First-principles data

With DFT-HSE06, we obtain for AgCuF5 (Cmcm) a theoretical electronic band gap of 1.4 eV.